formula & space group & case & functional & remark & result \\
\hline
Nb3MnFe4Sb4 & P-43m & double counting: fixed, bands: r2scan, kelvin: 600 & r2SCAN+DMFT at 600 K with a fixed double counting & sensitive to the assumed scattering & DMFT power factor in the paramagnetic state at 600 K 0.6 μW/(cm K²) \\
LiMnScTi3O8 & R3m & double counting: following, bands: pbesol, kelvin: 600 & PBEsol+DMFT at 600 K & with mostly assumed scattering & DMFT power factor in the paramagnetic state at 600 K 1.2 μW/(cm K²); κ_el (DMFT, PM phase, T = 600 K) 3.2 W/m·K \\
As3GaMn2Sr & No. 160 & double counting: fixed, bands: r2scan, kelvin: 600 & r2SCAN+DMFT at 600 K with a fixed double counting & with mostly assumed scattering & DMFT power factor in the paramagnetic state at 600 K 0.6 μW/(cm K²); κ_el (DMFT, PM phase, T = 600 K) 1.5 W/m·K \\
CrMnSi4 & No. 180 & double counting: fixed, bands: r2scan, kelvin: 600 & r2SCAN+DMFT at 600 K with a fixed double counting & - & DMFT power factor in the paramagnetic state at 600 K 11.1 μW/(cm K²) \\
Fe15Si9Ti4V4 & No. 216 & double counting: fixed, bands: pbesol, kelvin: 600 & PBEsol+DMFT at 600 K with a fixed double counting & sensitive to the assumed scattering & DMFT power factor in the paramagnetic state at 600 K 18.8 μW/(cm K²) \\
Cu3Mg2MnSb3 & No. 44 & double counting: fixed, bands: r2scan, kelvin: 600 & r2SCAN+DMFT at 600 K with a fixed double counting & sensitive to the assumed scattering & DMFT power factor in the paramagnetic state at 600 K 14.7 μW/(cm K²) \\
CoPt3 & No. 221 & j: 1.2, double counting: fixed, bands: r2scan, kelvin: 600 & r2SCAN+DMFT at 600 K with J = 1.2 eV and a fixed double counting & with mostly assumed scattering & DMFT power factor in the paramagnetic state at 600 K 0.4 μW/(cm K²); κ_el (DMFT, PM phase, T = 600 K) 44.0 W/m·K \\
NiO2Pd & No. 166 & double counting: following, bands: r2scan, kelvin: 600 & r2SCAN+DMFT at 600 K & with mostly assumed scattering & DMFT power factor in the paramagnetic state at 600 K 0.0 μW/(cm K²); κ_el (DMFT, PM phase, T = 600 K) 30.9 W/m·K \\